According to DFT-PBEsol, the (1 0 1) face of tetragonal Mg4ZrAg5 (#123) (12.4 Å thick) has a surface energy of 1.3 J/m².
At the BLYP level, the (1 0 0) face of tetragonal TaRh2Zn (#139) (4.1 Å thick) (remark: doubtful: it includes the strain energy of another functional's geometry) shows a surface energy of 1.4 J/m².